Calculated properties

* TaWCr₂ (P4/mmm, No. 123), neutral V(Ta), calculated in a cell of 32 atoms: vdW-DF3-opt2 density of states within about 0.4 eV of the Fermi energy 0.865 states/eV per atom
* V₅Se₂S₂ (C2/m, No. 12), neutral v(V) (next to 2 S, 2 Se and 8 V), calculated in a cell of 27 atoms: HISS density of states within about 0.4 eV of the Fermi energy 0.369 states/eV per atom
* Ru₃CoAgAl₅ (Cm, No. 8), Pd(Ru) (next to 1 Ag, 7 Al, 2 Co and 4 Ru), 1 out of 9: r²SCAN+rVV10 density of states within about 0.4 eV of the Fermi energy 0.396 states/eV per atom, spin polarisation in the vicinity of the Fermi level -17.43 %, cell spin magnetic moment 7.184 μB, maximum spin magnetic moment on a single atom 2.042 μB
* Hf₆Zn₅CoN₂ (Ima2, No. 46), intermediate pair: PBEsol (remark: doubtful: the average over energy may be far from the value at the Fermi level itself, and can even change the other way) density of states within about 0.4 eV of the Fermi energy 0.581 states/eV per atom
* Ni₃InSnSe₂ (R-3m, No. 166): GAM density of states within about 0.4 eV of the Fermi energy 0.551 states/eV per atom
* Ni₆Zn₂C (P4/mmm, No. 123): r²SCAN density of states within about 0.4 eV of the Fermi energy 0.565 states/eV per atom
* Zr₄V₂C₃N₃ (P3m1, No. 156): LDA density of states within about 0.4 eV of the Fermi energy 0.519 states/eV per atom, maximum spin magnetic moment on a single atom 0.000 μB
* Zr3PdNiCuAl3 (P-6), neutral Pd-on-Al antisite, 27-atom cell: HISS density of states within about 0.4 eV of the Fermi energy 0.504 states/eV per atom
* ThCo2P2 (P4/nmm): r²SCAN density of states within about 0.4 eV of the Fermi energy 0.350 states/eV per atom, spin polarisation in the vicinity of the Fermi level 5.82 %, maximum spin magnetic moment on a single atom 0.924 μB
* ordered BaIn₃.₅Al₀.₅ (P-4m2, No. 115), neutral V(Ba), calculated in a cell of 30 atoms: HSEsol density of states within about 0.4 eV of the Fermi energy 0.269 states/eV per atom
* Co₃Pt₂NiSi₃ (P3m1, No. 156), Bi(Si) (next to 7 Co and 1 Pt), 1 out of 12: r²SCAN+rVV10+SOC density of states within about 0.4 eV of the Fermi energy 0.571 states/eV per atom
* NbAuAl2 (P4/mmm), neutral Al vacancy, 32-atom cell: r²SCAN density of states within about 0.4 eV of the Fermi energy 0.388 states/eV per atom